Compound	Symmetry	Functional	Theoretical VBM–CBM gap [eV]
Cu3BSe3	R3c	r²SCAN	0.38